Crystal & Space group & Method & Result \\
\hline
LaY2Au6 & Immm & DFT-r2SCAN & average volume per atom 23.0 Å3/atom \\
CsNpSe2 & P63/mmc & r2SCAN+rVV10 shifted to the HSE06 gap & calculated onset energy in excess of the band gap E_g 0.25 eV; photon energy at which the direct absorption coefficient reaches 10 μm⁻¹ 2.03 eV; ideal solar cell efficiency η (thickness L = 0.5 μm, direct absorption) 24.4 % \\
TaNb4Ir5 & P4/mmm & DFT-r2SCAN & Fermi-level density of states g(E_F) in the presence of SOC 0.76 per eV per atom; cohesive energy with SOC 7.09 eV per atom \\
RaHg5 & P6/mmm & DFT-r2SCAN & imaginary dielectric function ε_2 (interband only) at 0.5 eV 66; imaginary dielectric function ε_2 (interband only) at 0.75 eV 39; imaginary dielectric function ε_2 (interband only) at 1 eV 22; imaginary dielectric function ε_2 (interband only) at 1.25 eV 11; imaginary dielectric function ε_2 (interband only) at 1.5 eV 12; imaginary dielectric function ε_2 (interband only) at 2 eV 13 \\
C14H14MnN10 & P21/c & r2SCAN+rVV10 & principal component of the electric field gradient at the manganese site 1.36 ×10²¹ V/m²; asymmetry parameter of the electric field gradient at Mn 0.60; Mn quadrupolar coupling constant C_Q (absolute value) 10.9 MHz; maximum manganese nuclear quadrupole resonance (NQR) frequency 3.07 MHz \\
Sr2GaSi & P21/m & DFT-r2SCAN & ρ × λ (worst axis) 87.7 ×10⁻¹⁶ Ω m² \\
Na3Mg2FeO6 & C2/m & r2SCAN+U shifted to the HSE06 gap & refractive index at 589 nm normal to the ab plane 2.26; index of refraction along a at a wavelength of 589 nm 2.53; n_b(589 nm) 2.55 \\
Ba2Ta2TeO10 & Pbca & r2SCAN shifted to the HSE06 gap & photon energy at which the direct absorption coefficient reaches 1 μm⁻¹ 5.35 eV; calculated onset energy in excess of the band gap E_g 0.32 eV; photon energy at which the direct absorption coefficient reaches 10 μm⁻¹ 5.64 eV; optical absorption coefficient for vertical transitions at a wavelength of 589 nm 0.00 per μm; ideal solar cell efficiency η (thickness L = 0.5 μm, direct absorption) 0.0 % \\